First-principles data

Q: What does transition-state theory on rev-vdW-DF2//r2SCAN+rVV10 give for tetrakis(dimethylamido)molybdenum adsorbed on a full inhibitor layer of aniline (bound by aniline → C6H6N* + ½ H2; 2.7 per nm²) on pristine W(110) (1.48 nm² supercell) (remark: not checked against measurements; with estimated vibrations)?
A: The Arrhenius activation energy E_a,des for desorption of the intact molecule, T = 250 °C is 0.60 eV, the log10 k_des (k_des in s⁻¹) for desorption of the intact molecule at 150 °C is 11.5 and the log10 k_des (k_des in s⁻¹) for desorption of the intact molecule at 250 °C is 12.9.

Task: estimate the transition-state theory on HSE06-D3(BJ)//r2SCAN+rVV10 result for HfCl4 adsorbed on a full inhibitor layer of methanethiol (bound by MeSH + OH* → CH3S* + H2O; 3.3 per nm²) on a-HfO2 slab with 6.7 surface OH per nm² (1.19 nm² supercell) (remark: not checked against measurements; one patch of a glass that a learned potential made; with estimated vibrations).
Answer: Arrhenius activation energy E_a,des for desorption of the intact molecule, T = 250 °C 1.71 eV, log10 k_des (k_des in s⁻¹) for desorption of the intact molecule at 150 °C -2.7, log10 k_des (k_des in s⁻¹) for desorption of the intact molecule at 250 °C 1.2 and log10 k_des (k_des in s⁻¹) for desorption of the intact molecule at 350 °C 3.8

Task: estimate the transition-state theory on r2SCAN+rVV10 result for (dimethylamino)dimethyl(3,3,3-trifluoropropyl)silane adsorbed on bare TiN(100) (1.16 nm² cell) (remark: not checked against measurements).
Answer: Arrhenius activation energy E_a,des for desorption of the intact molecule, T = 250 °C 1.32 eV, base-10 logarithm of the Arrhenius A factor for non-dissociative desorption in s⁻¹ at 250 °C 20.2, log10 k_des (k_des in s⁻¹) for desorption of the intact molecule at 150 °C 4.5, log10 k_des (k_des in s⁻¹) for desorption of the intact molecule at 250 °C 7.6, log10 k_des (k_des in s⁻¹) for desorption of the intact molecule at 350 °C 9.6 and log10 k_des (k_des in s⁻¹) for desorption of the intact molecule at 450 °C 11.0

Q: What does transition-state theory on r2SCAN+rVV10 give for bis(ethylcyclopentadienyl)ruthenium adsorbed on a full inhibitor layer of butanethiol (bound by BuSH → C4H9S* + ½ H2; 5.9 per nm²) on pristine Cu(100) (1.01 nm² supercell) (remark: not checked against measurements; crowded by its periodic images; with estimated vibrations)?
A: The Arrhenius activation energy E_a,des for desorption of the intact molecule, T = 250 °C is 0.59 eV, the base-10 logarithm of the Arrhenius A factor for non-dissociative desorption in s⁻¹ at 250 °C is 18.2, the log10 k_des (k_des in s⁻¹) for desorption of the intact molecule at 150 °C is 11.2 and the log10 k_des (k_des in s⁻¹) for desorption of the intact molecule at 250 °C is 12.6.